Simulation summary

FeZrO3 in R-3; SevenNet-0 (machine-learned potential) (remark: not the ground state); volume: 12.5 Å³/atom
Mg3ZnO4 in P3m1, +3% biaxial strain in the (11-20) plane, other dimensions held; DFT (PBEsol); calculated smallest direct gap: 1.917 eV
wurtzite AlN in P6_3mc, No. 186, under biaxial strain of -3% in the (11-20) plane; PBEsol0; calculated band gap: 6.25 eV [measured: unstrained AlN (wurtzite, P63mc): band gap 6.2 eV (300 K, direct)]
orthorhombic Tm5DyMn6Si6 in Imm2, No. 44; DFT (PBE); volume: 17.8 Å³/atom
tetragonal Sr3Zr3In2N2 in P-4m2, No. 115; DFT-LDA (remark: doubtful: it includes the strain energy of another functional's geometry); formation energy: -0.70 eV/atom
tetragonal Sc5In2N7 in I4/mmm, No. 139, under biaxial strain of +2% in the (110) plane; MACE-MPA-0 (machine-learned potential); volume: 12.3 Å³/atom
orthorhombic Sn2Si3CGe4 in Imm2, No. 44; GFN1-xTB (tight binding); lowest optical phonon at the zone centre (negative if imaginary): -49.84 cm⁻¹
tetragonal LaCuOS in P4/nmm, No. 129, under biaxial strain of +1% in the (001) plane; DFT (PBEsol); strain normal to the (001) plane: -1.099 %